Q: What does Boltzmann equation in the hybrid HSE06 give for ordered Mg0.5Zn0.5S in Pna21 (temperature: 300)?
A: The orientationally averaged κ_ph at T = 300 K from the BTE with HSE06 force constants is 12.89 W m-1 K-1, the smallest principal value of the lattice thermal conductivity tensor at 300 K (HSE06) is 12.35 W m-1 K-1, the κ_L,max/κ_L,min (HSE06, 300 K) is 1.09, the average frequency-normalised phonon broadening at 300 K at the HSE06 level is 1.0 % and the HSE06 BTE fraction of phonon thermal conductivity arising from intermode tunneling at 300 K is 1.00 %.

Task: estimate the r2SCAN result for Li3YS3 in R-3.
Answer: heat of formation -1.84 eV per atom